Simulation summary

monoclinic hafnium oxide [P2_1/c], interstitial rhodium, net spin 0 μB at charge +3 and 1 μB at charge +2 / DFT-r2SCAN (remark: a lower electronic state was found; such values missed their lab check) / relaxation energy (charge +3, from the geometry of charge +2) 1.33 eV / Huang Rhys factor (charge +3, from the geometry of charge +2) 36 / effective phonon energy (charge +3, along the +3/+2 configuration coordinate) 32 meV / relaxation energy (charge +2, from the geometry of charge +3) 1.99 eV / Huang Rhys factor (charge +2, from the geometry of charge +3) 52 / effective phonon energy (charge +2, along the +3/+2 configuration coordinate) 35 meV
clean Ru(0001), reaction MoO2Cl2 → MoO2Cl* + Cl* at a full inhibitor layer of butylphosphonic acid (bound by BuPO3H2 → PC4H10O3* + ½ H2; 5.7 per nm²), less one molecule per cell,, 1.57 nm² cell / r2SCAN+rVV10 (remark: not checked against measurements; from a constrained structure, not a true saddle; the reference layer relaxed to a lower form) / transition-state energy (relative to the separated reactants) -2.33 eV / activation barrier (from the adsorbed state) 0.31 eV
thermal-mode ALD Mo on Mo(321) (precursor: MoO2Br2, co-reactant: NH3), doses: 10 Pa for 2 s then 100 Pa for 10 s, with 5 s purges / a mean-field microkinetic model on rev-vdW-DF2 (worse than guessing on published processes) (remark: this model missed its lab check; every site acts as a step edge in the model; saturation is unsure, as dense layers rebuild the surface; no growth of Mo, with solid MoN favoured; that may be false, as this functional puts deposition too far uphill; not yet steady) / net Mo growth per cycle (200 °C) 0.0075 atoms/nm²
Ir(111) with a quarter monolayer of O adsorbed at fcc hollows in a (2×2) pattern, Ta atom (in Cl4Ta; bonded to 4 Cl, and to O and 2 Ir of the surface) of reacted TaCl5 (split into Cl4Ta (on Ir and O) and Cl (on Ir)), coverage 0.98 per nm² / PBEsol ΔSCF on r2SCAN+rVV10 geometries (remark: its lab check passed, but had no case like this; its calibration, in a metal, may not carry over; other products may be lower; less sure for a transition metal in a compound) / core-level Ta 4f7/2 binding energy (from the Fermi level, calibrated to one measured line) 24.05 eV
3-layer stack of GaS in AbbA BccB CbbC stacking, sites lettered from the bottom, anions in capitals / optB86b-vdW (remark: not checked against measurements) / spacing between the facing atomic planes of layers 1 and 2 (from the bottom) 3.120 Å / spacing between the facing atomic planes of layers 2 and 3 (from the bottom) 3.150 Å
a-SiO2 with an OH site density of 4.1 sites/nm², reaction O-[C3H9Si]* + Ta(NMe2)5 → O-Ta(NMe2)4* + [C3H9Si]NMe2 (Ta(NMe2)5 = pentakis(dimethylamido)tantalum) at a full inhibitor layer of (dimethylamino)trimethylsilane (bound by SiMe3(NMe2) + H* → SiC3H9* + C2H7N; 2.8 per nm²), less one molecule per cell,, 1.45 nm² cell / ωB97M-V//r2SCAN+rVV10 (remark: not checked against measurements; one patch of a glass that a learned potential made; the slab has a lower form) / reaction energy (from the separated reactants to the adsorbed products) -0.72 eV / reaction energy (from the separated reactants to the separated products) -0.15 eV
initially unpassivated silicon (111), 2×2 adatom model with rest atoms, after adsorbing 10.4 hydrogen atoms per nm², 1.53 nm² cell / r2SCAN+rVV10 (remark: a rebuilt layer, which a real surface needn't reach) / mean Bader charge before the modification (surface Si bonded to 1 H of the added atoms) 0.03 e / mean Bader charge after the modification (surface Si bonded to 1 H of the added atoms) 0.67 e / mean length of the intact back bonds to Si before the modification (surface Si bonded to 1 H of the added atoms) 2.383 Å / mean length of the intact back bonds to Si after the modification (surface Si bonded to 1 H of the added atoms) 2.348 Å
wurtzite-phase GaN in which arsenic occupies 8.33% of the anion positions, stress-free, Ga48N44As4 cell / DFT-PBEsol (remark: not checked against measurements) / static permittivity perpendicular to c (at fixed strain) 11.19 / static permittivity along c (at fixed strain) 13.05
first intermediate in the aqueous cleavage of the Ge-Ge bond of GeH2(GeH3)-GeH3 (a cluster model of germanium) by NH3, 3 further explicit waters, etchant at 1 mol/L, direct path with no adduct; at this point: with the bond broken and a new group on the center / B3LYP-D4/C-PCM / Ge-Ge distance (bond to the leaving group) 4.395 Å / Ge-N distance (new bond) 1.969 Å / angle between the new bond and the bond to the leaving group 92 degrees
single gas-phase pair of neutral Na and Hg atoms, lowest electronic state found, relative to the separate atoms / scalar-relativistic PBE0 (remark: not checked against measurements) / interaction energy (1.2 Å apart) 49.80 eV / interaction energy (1.3 Å apart) 33.25 eV / interaction energy (1.4 Å apart) 22.48 eV / interaction energy (1.5 Å apart) 15.43 eV / interaction energy (1.6 Å apart) 10.74 eV / interaction energy (1.8 Å apart) 5.333 eV
amorphous In-Zn mixed oxide with a molar In-to-Zn ratio of 5:1, In atom (neighbours O at 2.01, 2.11, 2.12, 2.14 and 2.21 Å; nearest metal In at 3.15 Å; 5.15 Å from the defect) at an O vacancy (charge +1; the missing O was bonded to 1 In and 2 Zn; nearest metals Zn at 1.8 Å, In at 2.0 Å, Zn at 2.3 Å, In at 3.1 Å and In at 3.6 Å) / DFT-r2SCAN (remark: a learned potential made the glass; it may ionize in a larger cell; this form is never the stable one in HSE06) / net s spin on the atom (in its PAW sphere) 0.002 electrons / net p spin on the atom (in its PAW sphere) 0.002 electrons / net d spin on the atom (in its PAW sphere) 0.001 electrons
fluorine substituting for oxygen in amorphous gallium zinc oxide with Ga:Zn = 2:1, at an O site originally bonded to Ga at 1.86 Å, Ga at 1.92 Å, Ga at 2.02 Å, Fermi level at the conduction band minimum, against ½F2 and ½O2 / HISS (remark: a learned potential made the glass; not checked against measurements; one site in one model) / formation energy (charge +1) 0.08 eV / formation energy (charge -1) -0.50 eV